Compound & Symmetry & Case & Method & Remark & Result & lab value \\
\hline
tetragonal Ta2RuAu & P4/nmm, #129 & - & r2SCAN & - & theoretical density 16.33 g cm⁻³; ΔE vs. competing phases 46 meV/atom; E_coh 6.65 eV/atom; DOS at E_F 0.62 per eV per atom & - \\
CrRuTe3 & Pm & - & r2SCAN+rVV10 & - & mean atomic volume 23.4 Å3/atom & - \\
monoclinic Zr3TaRu4B8 & Pm, #6 & - & r2SCAN & - & theoretical density 8.72 g cm⁻³; ΔE vs. competing phases 68 meV/atom; E_coh 6.95 eV/atom; DOS at E_F 0.25 per eV per atom & - \\
rhombohedral potassium metaantimonate & R-3, #148 & - & r2SCAN+rVV10 & - & ΔH_f -1.83 eV/atom & - \\
FeO(OH)·H2O & P1 & - & r2SCAN+U+rVV10 & - & mean atomic volume 7.9 Å3/atom & - \\
orthorhombic tungsten diboride & Pnma, #62 & - & r2SCAN & - & ΔH_f -0.18 eV/atom & - \\
hexagonal MgBe3SiB3P3O18 & P-6c2, #188 & - & HSE06 & - & calculated VBM–CBM gap 7.64 eV & - \\
tetragonal KSr7Ti5V3N16 & P4mm, #99 & - & r2SCAN & - & theoretical density 4.62 g cm⁻³; E_coh 5.42 eV/atom; DOS at E_F 0.06 per eV per atom & - \\
cubic zinc sulphide & Pa-3, #205 & - & r2SCAN & - & ΔH_f -0.83 eV/atom & ZnS (sphalerite, F-43m): formation enthalpy = -206 kJ/mol, or -1.068 eV/atom (298 K) \\
tetragonal Mn3Fe2Ir2Ga & P-4m2, #115 & - & r2SCAN with spin-orbit coupling, self-consistent & - & magnetic anisotropy energy density K calculated self-consistently with r²SCAN 8.17 MJ/m³; E_MCA per magnetic atom (self-consistent r2SCAN+SOC) 1.094 meV & - \\
orthorhombic Nb2Ni3P4 & Pnma, #62 & - & r2SCAN+rVV10 & - & theoretical density 6.72 g cm⁻³; ΔE vs. competing phases -14 meV/atom; E_coh 5.54 eV/atom; DOS at E_F 0.40 per eV per atom & - \\
HgCdTe2 & R3m & - & r2SCAN+rVV10 & - & rigidity modulus 13 GPa; Young's modulus E 36 GPa & - \\
orthorhombic Y2NbS5 & Pnma, #62 & spin-restricted & r2SCAN+rVV10 & - & calculated VBM–CBM gap 0.00 eV & - \\
BeGe2Sb2 & C2/m & - & HSE06 with spin-orbit coupling & - & SOC-included electronic gap at the HSE06 level 0.10 eV; E_inv (HSE06, negative for inverted bands) 0.24 eV & - \\
orthorhombic NbCo2As3 & Pmn21, #31 & - & r2SCAN+rVV10 & - & theoretical density 8.26 g cm⁻³; ΔE vs. competing phases 17 meV/atom; E_coh 4.73 eV/atom; DOS at E_F 0.31 per eV per atom & - \\
Cu2AgP2 & Cmcm & - & r2SCAN+rVV10 & - & theoretical density 5.89 g cm⁻³; ΔE vs. competing phases 278 meV/atom; E_coh 3.54 eV/atom; DOS at E_F 0.26 per eV per atom & - \\
orthorhombic Pr2Co2Al & Immm, #71 & - & r2SCAN & 4f moments left out & max. atomic moment 1.53 Bohr magnetons; saturation magnetization 0.26 T; magnitude of the spin polarisation of the Fermi-level density of states 5 %; energy gain of the FM state over the most stable alternative spin configuration 21 meV per magnetic atom & - \\
Cu3VO3 & P63/mmc & - & r2SCAN+U & - & theoretical density 5.68 g cm⁻³; ΔE vs. competing phases 192 meV/atom; DOS at E_F 0.27 per eV per atom & - \\
hexagonal TiTa2W2B4C3(10-11) slab & P-6m2, #187 & - & PBEsol & - & specific surface energy 3.85 J/m² & - \\
orthorhombic Ta4Ni7Ir7Se2 & Immm, #71 & - & r2SCAN+rVV10 & - & net magnetization 0.00 μB/atom & - \\
tetragonal V6ZnIn(1 0 3) slab & P4/mmm, #123 & - & r2SCAN & - & specific surface energy 2.15 J/m² & - \\
monoclinic ordered NiGe0.5Si0.5 & P21/m, #11 & - & r2SCAN & - & mean atomic volume 12.6 Å3/atom & - \\
tetragonal LaMn2Si2(1 0 5) slab & I4/mmm, #139 & - & r2SCAN & - & electron work function 3.47 eV & - \\
triclinic CoCu2GeAs3 & P-1, #2 & - & r2SCAN+rVV10 & - & ΔH_f -0.08 eV/atom & - \\